First-principles data

(101) surface of rutile (P42/mnm) GeO2, Δμ$_{H2O}$ = -1.5 eV relative to a free H2O molecule at 0 K, lowest-energy termination found by r²SCAN+rVV10 (remark: this method missed its lab check) -> surface free energy 1.75 J m⁻²